Computed values

Task: estimate the r2SCAN with HSE06 band edges result for a fluorine-for-sulfur substitution (FS) in AgCd₂GaS₄ [I4̄2m] (defect formation energy minimized over growth conditions).
Answer: formation energy for EF in the middle of the band gap 0.99 eV